In-Ga-Zn oxide (amorphous, 2:1:1 metal atomic ratio), H atom (neighbours In at 1.87 Å (which has 5 O), In at 1.94 Å (4 O); nearest O at 2.62 and 2.74 Å) at an O vacancy with one H 2.2 Å away (charge -1; as H on metal; the missing O was bonded to 1 In and 2 Ga; the metals nearest to the vacant site are Ga at 1.0 Å, Ga at 1.8 Å, In at 2.7 Å, In at 3.0 Å and Zn at 3.4 Å) by LAK on r²SCAN geometries (remark: such values missed their lab check, which had only other elements; a learned potential made the glass; metals trap two of the electrons, and in HSE06 such forms are almost never as stable as charge +1) → ²H NMR quadrupolar coupling parameter C_Q 0.064 MHz, quadrupolar asymmetry parameter η_Q 0.14